DFT results

- borophosphosilicate glass (BPSG) with 3 B and 2 P atoms per 14 Si atoms (Si28B6P4O75 cell), reaction Si-O + HCl → Si-Cl + H-O of one molecule with one Si-O bond, scission of a representative 1.61 Å bond, with 4 O around the attacked silicon and 2 Si subtending 150° at the leaving oxygen: rev-vdW-DF2 on r2SCAN+rVV10 geometries (remark: the same calculation in r2SCAN+rVV10 missed its lab check on reaction energies; the glass is a bond-switching model) reaction energy (from the free gas and the empty glass, negative if favourable) 0.98 eV